DFT results

| compound | space group | system | method | remark | result |
|---|---|---|---|---|---|
| the reaction Ru(tmm)(CO)* → Ru(CO)* + tmm* on Ru(10-15) | - | tmm: trimethylenemethane | harmonic transition-state theory on optB88-vdW//rev-vdW-DF2 | the same calculation in rev-vdW-DF2 missed its lab check on barriers | log10 k$_{fwd}$ (s⁻¹) at 200 °C 5.7; log10 k$_{fwd}$ (s⁻¹) at 300 °C 7.1; log10 k$_{fwd}$ (s⁻¹) at 400 °C 8.1; base-10 logarithm of the per-site reverse rate constant in s⁻¹ at 300 °C and unit coverages 7.0 |
| amorphous Al$_{2}$O$_{3}$ on single-layer MoS$_{2}$ | - | Al atom (bonded to 5 O at 1.77 to 2.01 Å; 4.8 Å into the amorphous Al2O3 from the interface) in a stack | PBEsol ΔSCF on HSE06+D3(BJ) geometries | atoms' shifts narrowly missed their lab check; one small model of the interface; the frozen core made Al's shifts 12% off in test molecules | Al 2p core-electron binding energy shift (ΔCEBE), with the a-Al$_{2}$O$_{3}$ interior average set to zero 0.23 eV; Al 2p binding-energy shift in the initial-state approximation, referenced to the mean line inside the amorphous Al$_{2}$O$_{3}$ layer 0.27 eV; final-state screening component of the Al 2p XPS shift from the mean line in the bulk-like region of the amorphous Al$_{2}$O$_{3}$ -0.04 eV |
| B at the Σ7 (321)[-111] symmetric tilt grain boundary in bcc W | - | interstitial, 5.32 solute atoms per nm² | PBEsol + Landauer transport | the same calculation in r2SCAN missed its lab check on pure metals' clean boundaries; the solute changed the boundary's structure; may not be converged | solute-induced increase in specific grain boundary resistance 0.3 fΩ m²; areal resistance 1.40 fΩ m²; mean electron reflection probability 56.2 %; Landauer conductance per unit cross-sectional area 0.4009 ×10¹⁵ S/m² |
| amorphous form of Ga$_{2}$O$_{3}$ | - | Ga atom (bonded to 5 O at 1.92 to 2.05 Å), defect-free, quenched sample 4 | LAK on r²SCAN geometries | such values missed their lab check; a learned potential made the glass; the sign means little, as η is near 1 | ⁷¹Ga quadrupole coupling C_Q (eQV_zz/h) -19.5 MHz |
| H at the Σ3 (112)[1-10] symmetric tilt grain boundary in bcc Mo | - | one solute atom per 0.73 nm² | r2SCAN | only its sign was checked against measurements | solute-induced change in the work of separation per solute atom in the Rice-Wang model, lowest-energy site on either fracture surface (negative = embrittling) -0.90 eV; ΔW$_{sep}$ per unit area with the solute on its preferred fracture surface, at the most stable site -0.20 J/m² |
| wurtzite AlN alloyed with Sc at 25% of the cation sites | - | (0001) film at -1% biaxial strain, one quasi-random Al36Sc12N48 cell, uniform polarization reversal through the layered hexagonal structure | PBEsol | the same calculation in r2SCAN+rVV10 missed its lab check; real films switch at far lower fields | forward intrinsic coercive field (maximum-slope estimate from the switching path) 28.2 MV/cm; intrinsic coercive field from the maximum slope of the switching path, backward 28.0 MV/cm |
| Br–W pair (neutral atoms, isolated) | - | lowest electronic state found, head-on collision, by centre-of-mass energy | scalar-relativistic r²SCAN | not checked against measurements; lacks spin-orbit coupling, which matters here | closest-approach distance at 1 eV 1.865 Å; closest-approach distance at 3 eV 1.797 Å; closest-approach distance at 10 eV 1.643 Å; closest-approach distance at 30 eV 1.433 Å; closest-approach distance at 100 eV 1.166 Å |
| amorphous SiO$_{2}$ with 4.1 OH/nm² | - | reaction O-[C4H12NSi]* + Zr(NMe2)4 → O-Zr(NMe2)3* + [C4H12NSi]NMe2 (Zr(NMe2)4 = tetrakis(dimethylamido)zirconium) at a full inhibitor layer of bis(dimethylamino)dimethylsilane (bound by SiMe2(NMe2)2 + H* → SiC4H12N* + C2H7N; 2.1 per nm²), less one molecule per cell,, 1.45 nm² cell, gas at 10 Pa | transition-state theory on ωB97M-V//r²SCAN+rVV10 | not checked against measurements; one patch of a glass that a learned potential made; the reference layer relaxed to a lower form; the slab has a lower form; with estimated vibrations | log10 k$_{fwd}$ (k$_{fwd}$ in s⁻¹, adsorbed reactant) at 250 °C -2.7 |
| In-Ga-Zn oxide (amorphous, 1:1:4 metal atomic ratio) | - | O atom (bonded to 1 In, 1 Ga and 2 Zn; 3.93 Å from the defect) at interstitial H (charge +1; as a hydroxyl; nearest metals Zn at 2.4 Å, Ga at 2.5 Å, Zn at 2.7 Å, Zn at 2.7 Å and Zn at 2.7 Å) | HSE06 on r²SCAN geometries | such values missed their lab check; a learned potential made the glass; includes a lasting rearrangement of the glass | nuclear quadrupole coupling constant C_Q of ¹⁷O 3.75 MHz |
| aqueous VO(OH)$_{2}$-OVO(OH)$_{2}$ + HF + H$_{3}$O⁺ reaction (V–O cleavage, V$_{2}$O$_{5}$ cluster model) | - | 3 further explicit waters, etchant at 1 mol/L, its parts already together, a path on which the metal first binds the new group | ωB97M-V/C-PCM//B3LYP-D4 | this method missed its lab check; the change with temperature is unreliable; the metal has fewer neighbors than in many solids, so may react far more easily than its film; the metal may hold too few waters; ωB97M-V's barriers on metals are below measured ones; forms with a further bridge, which can be much lower, were left out | log10 of the Eyring rate constant per bond (s⁻¹) at 80 °C and 1 M preassociated etchant 2.7 |
| gaseous MoH5⁺ | - | triplet, rearranged, cation of: molybdenum pentahydride | ωB97M-V//ωB97X-D3(BJ) | the singlet is spin-contaminated, so the true gap is probably about twice this | electronic energy of the singlet state with respect to the triplet state 0.38 eV |
| bare, unpassivated (100) TiN | - | C atom (bonded to 3 H and N; one of 4 alike) of intact adsorbed SiMe2(NMe2)2, coverage 0.86 per nm² | r²SCAN ΔSCF on r²SCAN+rVV10 geometries | its lab check passed, but had no case like this; the hole is probably overscreened in this small cell | C 1s core-level binding energy relative to E$_{F}$ (calibrated against one experimental peak) 287.17 eV |
| atomic P adlayer on Al/Co-terminated CoAl(110) | - | 0.91 nm² cell | rev-vdW-DF2 | - | eΦ at an adsorbate coverage of 6.6 per nm² 5.51 eV; layer-averaged Bader charge of the adsorbates at a surface density of 6.6 nm⁻² -0.56 e; eΦ at an adsorbate coverage of 8.8 per nm² 5.62 eV; layer-averaged Bader charge of the adsorbates at a surface density of 8.8 nm⁻² -0.56 e; eΦ at an adsorbate coverage of 11.0 per nm² 5.17 eV; layer-averaged Bader charge of the adsorbates at a surface density of 11.0 nm⁻² -0.39 e |
| gas-phase reaction GaBr3(NMe3) → GaBr3 + NMe3 | - | - | a collision-limit estimate on ωB97M(2)//PBE0-D3(BJ) | not checked against measurements | log10 of an upper bound on the high-pressure rate constant in s⁻¹ at 200 °C 1.6; log10 of an upper bound on the high-pressure rate constant in s⁻¹ at 300 °C 4.6; log10 of an upper bound on the high-pressure rate constant in s⁻¹ at 400 °C 6.7 |
| SiFCH$_{3}$ adsorbate on NiSi$_{2}$(111), Si-terminated | - | - | RPBE//rev-vdW-DF2 | the same calculation in rev-vdW-DF2 missed its lab check | formation energy referenced to gas-phase CH$_{4}$, SiH$_{4}$, HF and H$_{2}$ -0.52 eV |
| gas-phase dissociative electron attachment e⁻ + EtCOMe → CH3CH2CO + CH3⁻ | - | parent molecule: 2-butanone | CCSD(T)//ωB97X-D3(BJ) | not checked against measurements | reaction threshold energy from thermochemistry at 0 K 3.51 eV |
| Fe substituting for Ga, with H added, near the a-Al$_{2}$O$_{3}$/a-InGaZnO$_{4}$ interface | - | 2.3 Å into the amorphous InGaZnO4 from interface 1 | r2SCAN | one site in one model; shallow levels aren't counted | stable charge state at the VBM of amorphous InGaZnO$_{4}$ 2 e; charge state of lowest formation energy at the conduction band minimum of amorphous InGaZnO$_{4}$ 1 e |
| gas-phase reaction GeF3Cl → GeF3 + Cl | - | - | PBE0-D3(BJ) | - | initial-state Ge-Cl bond length for the ligand that is lost 2.082 Å; summed Wiberg-Mayer bond order to the departing ligand 0.98; compliance-based force constant of the bond that breaks 318 N/m; Bader charge of the leaving ligand in the reactant -0.48 e; vertical electronic dissociation energy (unrelaxed fragments) 393 kJ/mol |
| gaseous Se(SMe)2 | - | name: bis(methanethiolato)selenium | ωB97M-V//ωB97X-D3(BJ) | - | cation energy change on optimisation from the neutral molecule's geometry -0.56 eV |
| NbNiAs | Pnma | r2SCAN structure, axes b < a < c | r2SCAN | - | average Fermi velocity 4.32 ×10⁵ m/s |
| hexagonal La$_{2}$O$_{3}$ | - | copper substituting for lanthanum, in its lowest form at each charge | HSE06 | the supercell may bias an open shell's anisotropy; not checked against measurements | defect level E(0/-1) − E$_{v}$, hydrostatic strain with ΔV/V₀ = -1.5% 1.524 eV; defect level E(0/-1) − E$_{v}$, hydrostatic strain with ΔV/V₀ = +1.5% 1.513 eV; (0/-1) charge transition level above the VBM at +2% biaxial strain in the (001) plane 1.444 eV; Fermi level above E$_{V}$ at which the stable charge state changes between 0 and -1, for the lowest-energy defect orientation at -1% strain under uniaxial stress along [100] 1.481 eV; Fermi level above E$_{V}$ at which the stable charge state changes between 0 and -1, for the lowest-energy defect orientation at +1% strain under uniaxial stress along [100] 1.491 eV |
| the reaction Al(CH3)3* + ScI3* → Al(CH3)3I* + ScI2* on Al/Sc-terminated Al3Sc(111) | - | - | optB88-vdW//rev-vdW-DF2 | this method puts whole depositions too far uphill; an adsorbate has partly split | ΔE of reaction with adsorbates at infinite separation 1.00 eV |
| an O vacancy holding one H in amorphous Ga-Zn oxide (Ga:Zn = 1:1) | - | Fermi level at the conduction band minimum, against ½O2 and ½H2 | r2SCAN | a learned potential made the glass; not checked against measurements; some of its traps are shallow in r2SCAN, and may ionise in a larger cell | formation energy spread (1σ) over sites at charge -1 0.41 eV |
| zinc-blende BP | F-43m | Ga on B's site, neutral, 1e20 defects/cm³ | r²SCAN + T-matrix and Boltzmann transport | this method missed its lab check | lattice thermal conductivity κ$_{L}$ at 300 K for a boundary mean free path of 20 nm 26.7 W m⁻¹ K⁻¹; lattice thermal conductivity κ$_{L}$ at 300 K for a boundary mean free path of 100 nm 58.0 W m⁻¹ K⁻¹; lattice thermal conductivity κ$_{L}$ at 300 K for a boundary mean free path of 1000 nm 95.7 W m⁻¹ K⁻¹ |